Formula	Space group	System	Functional	Remark	Result
attack of OH⁻(aq) that breaks the Y–O bond of Y(OH)2(H2O)-OSi(OH)3 (a cluster representing yttrium silicate)	-	3 further explicit waters, etchant at 1 mol/L, hydrolysis	ωB97M-V/C-PCM//B3LYP-D4	this method missed its lab check; includes the metal's uptake of water; the metal may hold too few waters; forms with a further bridge, which can be much lower, were left out	relative free energy of the product complex (PC) at 25 °C, with the sum of the isolated reactants set to zero -100.2 kJ/mol
gas-phase reaction cyclo[CH2CH2CHCHCHCHCHCH] → cyclo[CCCH2CH2CHCHCHCH] + H2	-	-	CCSD(T)//PBE0-D3(BJ)	not checked against measurements	enthalpy of reaction at 298 K 133.4 kJ/mol
Ru2Si	Pnma	free-standing 0.7 nm thick (100) film, 16 atomic layers, both faces Ru-terminated and cut 0.18 Å above the next Si layer	PBEsol on rescaled r2SCAN geometries	functionals differ widely on its moments	highest atom-resolved magnetic moment 0.00 μB
[Sn(C5H7O2)(OH)(H2O)](aq)	-	seesaw, singlet, ligand bound by 2 carbonyl O; ligand, in any protonation state: acetylacetonate	ωB97M-V/SMD//B3LYP-D4 with 12 explicit outer waters	-	total IAO charge of the explicit outer hydration shell -0.17 e
amorphous indium zinc oxide with an atomic In:Zn ratio of 5:1	-	In atom (bonded to 5 O; 3.78 Å from the defect) at an O vacancy holding one H (charge +1; as H on metal; the missing O was bonded to 4 In; nearest metals In at 2.0 Å, In at 2.4 Å, In at 2.5 Å, In at 2.7 Å and Zn at 3.1 Å)	LAK on r2SCAN geometries	such values missed their lab check, which had only other elements; a learned potential made the glass	quadrupole coupling constant C_Q of ¹¹⁵In -117 MHz
reaction SiH4* + F* → SiH3* + HF* on the Si/Ti-terminated Ti5Si3(0001) surface	-	-	r2SCAN+rVV10//rev-vdW-DF2	the same calculation in rev-vdW-DF2 missed its lab check; run without spin, with rev-vdW-DF2's change with spin added; the program warned about an electronic state; a lower path, on which other bonds change too, may exist; a much lower path may exist	energy barrier measured from the isolated adsorbed reactants 3.25 eV
single Au adatom on 3% biaxially tensile-strained Cu(100)	-	-	r2SCAN+rVV10	-	energy change on swapping places with a surface atom 0.143 eV
HfB2 (hafnium diboride)	P6/mmm	oxygen interstitial (O_i), most stable site, O next to 1 B, O taken from O2 gas	PBEsol on rescaled r2SCAN geometries	not checked against measurements	dissolution energy neglecting zero-point vibrations 1.85 eV; dissolution energy with r2SCAN zero-point correction 1.94 eV
single Nb atom adsorbed on graphene	-	unreacted with the surface	r2SCAN+rVV10	this method missed its lab check	binding energy relative to the free atom (positive = bound) 1.30 eV
(111) surface of aluminum, initially bare, with 10.9 chlorine atoms added per square nanometer	-	recoil ejection of AlCl2 from the surface, kick along the outward normal to the group AlCl2 as a whole, which has 2 Al-Cl bonds to the surface and whose Al lies 1.96 Å below the highest atom, 0.83 nm² cell at 0 K, one trajectory after a recoil of 3.154 eV, the departing fragment being the kicked atoms with any ligands that hung on them, less any that have broken away	r2SCAN molecular dynamics	-	normal-component kinetic energy of the leaving fragment at 22.43 fs 2.47 eV; normal-component kinetic energy of the leaving fragment at 47.59 fs 1.29 eV; normal-component kinetic energy of the leaving fragment at 89.82 fs 0.45 eV; normal-component kinetic energy of the leaving fragment at 179.43 fs 0.07 eV; normal-component kinetic energy of the leaving fragment at 315.78 fs 0.09 eV; normal-component kinetic energy of the leaving fragment at 494.98 fs 0.05 eV
dissociation of adsorbed CHCCHCHCO into adsorbed CHCCHCHC and O on Ir(100)	-	-	r2SCAN+rVV10//rev-vdW-DF2	the same calculation in rev-vdW-DF2 missed its lab check	barrier height from the adsorbed reactant to the transition state 0.81 eV
gas-phase dissociation TaCl4(SMe) → TaCl4 + SMe	-	-	CCSD(T)//ωB97X-D3(BJ)	not checked against measurements	bond cleavage energy at 0 K 2.79 eV